Calculated properties

r2SCAN meta-GGA gives the Ge_Fe defect in rhombohedral LiLa2FeO6 (lithium lanthanum iron oxide) (R-3) (1 in 4) (remark: not the ground state) a substitution energy of 0.36 eV.

MACE-MPA-0 (machine-learned potential) predicts that the Na_Cu defect in tetragonal CaCuO2 (calcium copper oxide) (P4/mmm) (1 in 8) has a substitution energy of -0.78 eV.

r2SCAN meta-GGA gives the P_O defect (site 2 of 2) in rhombohedral LaScBi2O6 (lanthanum scandium bismuth oxide) (R3) (1 in 24) (remark: doubtful: two programs disagree under PBEsol) a substitution energy of 5.23 eV.

PET-OMat-S (machine-learned potential) gives the Ge_Si defect (5-fold site) in orthorhombic ordered LaPt2Sn0.5Si1.5 (C222) (1 in 9) a substitution energy of 0.28 eV.